Computed values

DFT (r2SCAN) predicts that SrMgPdSnGe in C2221, No. 20 has a density of states within about 0.4 eV of the Fermi level of 0.386 states/eV per atom, a highest zone-centre vibration of the computed cell of 286.1 cm⁻¹ and an energy of mixing from SrMgPdGe2 and SrMgPdSn2 in the I-4m2 structure of 4.346 meV/atom.
AM05 gives 9R-BaRuO3 in R-3m, No. 166 a density of states within about 0.4 eV of the Fermi level of 0.591 states/eV per atom.
rVV10 gives ScMnAu4 in P4/mmm a density of states within about 0.4 eV of the Fermi level of 0.377 states/eV per atom, a spin polarisation near the Fermi level of 1.41 % and a largest spin moment on one atom of 3.813 μB.
DFT (LDA) predicts that VTaNbC3 in P-3m1, No. 164 (on the lattice of TiTaNbC3) has a density of states within about 0.4 eV of the Fermi level of 0.425 states/eV per atom.
AM05 gives Ti4MgCd in Cmmm (remark: doubtful: the average over energy may be far from the value at the Fermi level itself, and can even change the other way) a density of states within about 0.4 eV of the Fermi level of 0.752 states/eV per atom.
hybrid DFT (HSE06) predicts that Nb4Mo in P-1, No. 2 has a density of states within about 0.4 eV of the Fermi level of 0.913 states/eV per atom.
hybrid DFT (HSE06) predicts that CoNiCuSn in Pmmm, No. 47 has a density of states within about 0.4 eV of the Fermi level of 0.376 states/eV per atom and a highest zone-centre vibration of the computed cell of 265.9 cm⁻¹.
DFT (PBEsol) predicts that Sc4ZrHg in P4/mmm, No. 123 has a density of states within about 0.4 eV of the Fermi level of 1.378 states/eV per atom and a highest zone-centre vibration of the computed cell of 220.3 cm⁻¹.
DFT (PBEsol) gives Mg3Hf3NiPd5 in Cmm2, No. 35 a density of states within about 0.4 eV of the Fermi level of 0.588 states/eV per atom.
DFT (LDA) predicts that YScGe2 in Pm has a density of states within about 0.4 eV of the Fermi level of 0.544 states/eV per atom.
DFT (LDA) gives LuCo in P21/m, No. 11 a density of states within about 0.4 eV of the Fermi level of 1.089 states/eV per atom.
HISS gives NbW2Mo9 in Immm, No. 71 (-0.75% biaxial strain in the (010) plane) a density of states within about 0.4 eV of the Fermi level of 0.384 states/eV per atom, an energy relative to the unstrained cell of 2.912 meV/atom and a mean in-plane stress, positive in tension of -4.007 GPa.
r2SCAN+SOC gives In3S2 in C2/m a density of states within about 0.4 eV of the Fermi level of 0.171 states/eV per atom.
HSE12 predicts that LaRh2NiB in P4/mmm, No. 123 has a density of states within about 0.4 eV of the Fermi level of 0.134 states/eV per atom.
DFT (PBEsol) predicts that Pd3Si in C2/m, No. 12 has a density of states within about 0.4 eV of the Fermi level of 0.279 states/eV per atom, a shear modulus (Hill average) of 58.62 GPa, a Young's modulus (Hill average) of 159.1 GPa, a highest zone-centre vibration of the computed cell of 363.4 cm⁻¹, a Poisson's ratio (Hill average) of 0.357 and a longitudinal speed of sound in a polycrystal of 5.066 km/s.
hybrid DFT (HSE06) gives BaMg2Ge2 in Fmmm, No. 69 a density of states within about 0.4 eV of the Fermi level of 0.206 states/eV per atom.
DFT (PBEsol) gives Sr5CaAg4Zn2 in C2/m (at 4 GPa) a density of states within about 0.4 eV of the Fermi level of 0.694 states/eV per atom.
WC predicts that Bi-IV in Cmce has a density of states within about 0.4 eV of the Fermi level of 0.543 states/eV per atom.
DFT (PBEsol) gives NbWTiO9 in P3m1, No. 156 (on the lattice of NbWIrO9) a density of states within about 0.4 eV of the Fermi level of 0.617 states/eV per atom, a spin polarisation near the Fermi level of -4.84 % and a largest spin moment on one atom of 0.227 μB.
vdW-DF-cx predicts that SbRuO3 in R3c has a density of states within about 0.4 eV of the Fermi level of 0.471 states/eV per atom and a highest zone-centre vibration of the computed cell of 584.2 cm⁻¹.
hybrid DFT (HSE06) predicts that PdAuO2 in P2/m, No. 10 has a density of states within about 0.4 eV of the Fermi level of 0.146 states/eV per atom and a highest zone-centre vibration of the computed cell of 601.1 cm⁻¹.
DFT (r2SCAN) predicts that V3Cr2W7 in Immm, No. 71 has a density of states within about 0.4 eV of the Fermi level of 0.489 states/eV per atom, a highest zone-centre vibration of the computed cell of 325.4 cm⁻¹ and an energy of mixing from VW3 and VCr3 in the Fm-3m structure of 33.58 meV/atom.
SOGGA11 gives MgZrZn in P4/nmm, No. 129 a density of states within about 0.4 eV of the Fermi level of 0.594 states/eV per atom.
hybrid DFT (HSE06) predicts that Ni2PdSe4 in Cmmm, No. 65 has a density of states within about 0.4 eV of the Fermi level of 0.457 states/eV per atom and a highest zone-centre vibration of the computed cell of 262.1 cm⁻¹.
DFT (r2SCAN) predicts that Ge2SSeTe2 in P3m1 has a density of states within about 0.4 eV of the Fermi level of 0.463 states/eV per atom.
DFT (PBEsol) predicts that Ba2PdAuP2 in Amm2, No. 38 has a density of states within about 0.4 eV of the Fermi level of 0.315 states/eV per atom and a highest zone-centre vibration of the computed cell of 304.9 cm⁻¹.
DFT (PBEsol) predicts that Ba3Fe2PbS9 in P-3m1, No. 164 has a density of states within about 0.4 eV of the Fermi level of 0.684 states/eV per atom, a spin polarisation near the Fermi level of -34.41 %, an elastic constant C11 of 78.01 GPa, an elastic constant C12 of 48.09 GPa, an elastic constant C13 of 34.21 GPa and an elastic constant C33 of 31.37 GPa.
SCAN gives CoNiAs in P-62m, No. 189 a density of states within about 0.4 eV of the Fermi level of 0.790 states/eV per atom.
BLYP predicts that Cr2FeIr9 in P-3m1 has a density of states within about 0.4 eV of the Fermi level of 0.954 states/eV per atom, a spin polarisation near the Fermi level of 20.86 % and a largest spin moment on one atom of 2.453 μB.
rev-vdW-DF2 predicts that cubic ReO3 has a density of states within about 0.4 eV of the Fermi level of 0.217 states/eV per atom.
rVV10 predicts that ordered TiMoS2.5Se1.5 in P3m1, No. 156 (+2.25% shear strain between [11-20] and [1-100]) has a density of states within about 0.4 eV of the Fermi level of 0.306 states/eV per atom, an energy relative to the unstrained cell of 1.596 meV/atom and a shear stress of 1.151 GPa.
DFT (PBEsol) predicts that Zr4Ag4AlGa3 in Imm2 (remark: doubtful: it relaxed to a cell whose proportions differ from the given one's by over 8%) has a density of states within about 0.4 eV of the Fermi level of 0.631 states/eV per atom, a highest zone-centre vibration of the computed cell of 320.9 cm⁻¹ and an energy of mixing from ZrAgAl and ZrAgGa in the P-6m2 structure of -0.583 meV/atom.